{"compound": "PbBi2Te2Se2", "space_group": "P2/m, No. 10", "method": "rev-vdW-DF2", "V/N [A^3/atom]": 32}
{"compound": "CaN6", "space_group": "Fddd, No. 70", "method": "PBEsol", "V/N [A^3/atom]": 13}